We ran r²SCAN on YWN3 in P2_1/m, no. 11 (temp. 300 K) and found that its frequency at which the normalised accumulated lattice thermal conductivity reaches 50% is 60 cm^-1 and its frequency at which the normalised accumulated lattice thermal conductivity reaches 90% is 170 cm^-1.
We ran r²SCAN on Ti3Sb in Pm-3n and found that its per-axis rms displacement of Ti atoms from equilibrium at 298 K is 0.075 angstrom and its per-axis rms displacement of Sb atoms from equilibrium at 298 K is 0.072 angstrom.
We ran r²SCAN on Pt5ZnP in P4/mmm, no. 123 and found that its (1/ρ)(dρ/dT) at 300 K is 0.35 % per K, its electrical resistivity at 77 K is 3.7 uOhm cm, its resistivity of a 8 nm nanowire along the most favorable of the three axes at 300 K is 35 uOhm cm, its current-weighted MFP at 300 K is 9.5 nm, its Drude lifetime τD at T = 300 K is 13 fs and its electronic thermal conductivity κe at 300 K estimated using the Wiedemann-Franz law is 39 W m⁻¹ K⁻¹.
When Rb3MgH5 in I4/mcm, no. 140 is calculated with r²SCAN, the vibrational free energy at 50 K is 81 meV/atom, the vibrational free energy at 100 K is 77 meV/atom, the vibrational free energy at 200 K is 60 meV/atom, the vibrational free energy at 298 K is 36 meV/atom, the vibrational free energy at 600 K is -70 meV/atom and the vibrational free energy at 1000 K is -262 meV/atom.
We ran r2SCAN+rVV10 on La3AlO in Pm-3m, no. 221 and found that its average second-order on-site IFC of La atoms is 91 N/m, its average second-order on-site IFC of Al atoms is 48 N/m and its average second-order on-site IFC of O atoms is 115 N/m.
When MnFe(PO4)2 in Pmc21 is calculated with r2SCAN+U and HSE06, the highest polar LO phonon frequency is 1227 cm^-1.
When Y3Au3Sb4 in I-43d, no. 220 is calculated with r²SCAN, the highest polar LO phonon frequency is 169 cm^-1.
We ran r2SCAN+rVV10 on Ga2Te5 in I4/m, no. 87 and found that its specific heat capacity at 300 K is 0.219 J/g·K.